RPBE predicts that a single copper adatom on Co(0001) whose surface layer is a quarter Bi (remark: the adatom is metastable, as it's lower once it enters or rearranges the surface; the added element's arrangement is assumed) has a d$_{min}$(adatom–Co) at the lowest-energy adsorption site of 2.49 Å, a vertical distance above the outermost atom of the clean surface, at the minimum-energy site of 0.77 Å, a Bader charge in the most favourable adsorption site of -0.03 e and an absolute value of the Hirshfeld-projected spin moment on the adatom, most stable site of 0.05 Bohr magnetons.